{"formula": "Ba6CaMg", "sg": "I4/mmm", "case": "(100) surface, 12.7 Å film", "xc": "GGA-PBEsol", "surface formation energy [J/m²]": 0.4}
{"formula": "CoNi2Se4", "sg": "C2/m", "case": "(010) face, 3.6 Å film", "xc": "r²SCAN", "surface formation energy [J/m²]": 0.4}
{"formula": "AgIn8", "sg": "I4/mmm", "case": "(100) face, 9.8 Å film", "xc": "HSE03", "remark": "doubtful: it includes the strain energy of another functional's geometry", "surface formation energy [J/m²]": 0.4}
{"formula": "MgHgBeS3", "sg": "P3m1", "case": "(11-20) face, 3.9 Å film", "xc": "MACE-MPA-0 (machine-learned potential)", "surface formation energy [J/m²]": 0.2}
{"formula": "Ta2NbCo9", "sg": "R-3m", "case": "(0001) face, 18.5 Å film", "xc": "HSEsol", "remark": "doubtful: it includes the strain energy of another functional's geometry", "surface formation energy [J/m²]": 0.1}
{"formula": "In2AlBSb4", "sg": "Cm", "case": "(010) face, 6.4 Å film", "xc": "HSE06", "remark": "doubtful: it includes the strain energy of another functional's geometry", "surface formation energy [J/m²]": 0.4}
{"formula": "ordered Ba0.5Ca0.5AuAs", "sg": "P-3m1", "case": "(11-20) face, 8.9 Å film", "xc": "optB88-vdW", "remark": "doubtful: it includes the strain energy of another functional's geometry", "surface formation energy [J/m²]": 0.8}
{"formula": "In2GaNSb2", "sg": "P3m1", "case": "(11-20) face, 6.2 Å film", "xc": "GGA-PBEsol", "surface formation energy [J/m²]": 0.3}
{"formula": "PbMn2O6", "sg": "P-31m", "case": "(11-20) face, 7.4 Å film", "xc": "GGA-PBEsol", "remark": "not the ground state", "surface formation energy [J/m²]": 0.6}
{"formula": "ZrTa5Nb4", "sg": "P4/mmm", "case": "(101) face, 9.7 Å film", "xc": "r²SCAN+SOC", "remark": "doubtful: it includes the strain energy of another functional's geometry", "surface formation energy [J/m²]": 2.4}
{"formula": "SnPtGe", "sg": "F-43m", "case": "(110) face, 8.8 Å film", "xc": "HSE06", "remark": "doubtful: it includes the strain energy of another functional's geometry", "surface formation energy [J/m²]": 0.7}
{"formula": "ScV2Ga4", "sg": "I4/mmm", "case": "(101) face, 12.0 Å film", "xc": "HSE06", "remark": "doubtful: it includes the strain energy of another functional's geometry", "surface formation energy [J/m²]": 1.7}